Calculated properties

Within DFT (r2SCAN), Cl GB diffusion, Σ5 (001) twist boundary in fcc Cu (remark: this method missed its lab check) is found to have a Cl–V pair migration energy along [310] (Cu sites) of 0.92 eV and a Cl–V pair migration energy along [1̄30] (Cu sites) of 0.92 eV.